Simulation summary

* Al4Mo6O15 in R-3c, No. 167: r²SCAN+U energy of formation -2.48 eV/atom
* As2TeSeS in Cc, No. 9: optB86b-vdW energy of formation -0.02 eV/atom
* Mn(NH2)2 in P42/nmc, No. 137: r²SCAN+rVV10 energy of formation -0.39 eV/atom
* KSr2OsTc2O9 in I4/mmm, No. 139: HSE06 energy of formation -1.94 eV/atom
* YPt4In in C2/m, No. 12: r²SCAN energy of formation -0.83 eV/atom
* CsNi3Ag5 in P6/mmm, No. 191: r²SCAN energy of formation 0.39 eV/atom
* HfO2 in P-31m: r²SCAN energy of formation -3.66 eV/atom; vs expt.: HfO2 (monoclinic, P21/c): formation enthalpy -1113 kJ/mol (298 K)
* PdInF5 in C2, No. 5: r²SCAN energy of formation -2.19 eV/atom
* Ag2InGe in F-43m, No. 216: r²SCAN energy of formation 0.25 eV/atom
* MgCrS2 in C2/c, No. 15: r²SCAN energy of formation -1.21 eV/atom
* NbMn2AlC2 in P63/mmc, No. 194: r²SCAN energy of formation -0.28 eV/atom
* Ba3Ni3As4 in Imm2, No. 44: r²SCAN energy of formation -0.78 eV/atom